First-principles data

HSE06 run on GaAl2N2P [Cm], +1.2% biaxial strain in the (100) plane finished: calculated VBM–CBM gap = 1.10 eV
HSE12 run on CsKBr2 [R-3m], at 3 GPa finished: calculated VBM–CBM gap = 6.21 eV
HSE06 run on Ba5Te3SSe [Cm] finished: calculated VBM–CBM gap = 2.36 eV
rVV10 run on sulphur (S) [Cmcm], at 6 GPa finished: calculated VBM–CBM gap = 0.33 eV; vs observed: S (native sulfur, Fddd) at ambient pressure: band gap = 2.6 eV (approximate)
HSE06 run on Rb2SrPb2Se4 [C2/m] finished: calculated VBM–CBM gap = 1.66 eV
HISS+SOC run on Rb3AgO2 [Ibam] finished: calculated VBM–CBM gap = 3.48 eV
PBEsol run on InAlN2 [R3m], -1.5% biaxial strain in the (10-10) plane finished: calculated VBM–CBM gap = 0.84 eV; vs observed: Al0.5In0.5N (alloy, wurtzite, P63mc): optical gap = 2.56 eV (film, sputtered on sapphire, degenerate n-type 10^20-10^21 cm-3, Burstein-Moss shifted)
HSE06 run on LaYSeP [R3m] finished: calculated VBM–CBM gap = 0.00 eV